Simulation summary

At the DFT (PBEsol) level, CdZnSSe (P3m1) (on the lattice of HgZnSSe) shows a nearest-neighbor distance averaged over all atoms of 2.450 Å and an avg. NN distance at the Cd site (4 neighbors) of 2.570 Å.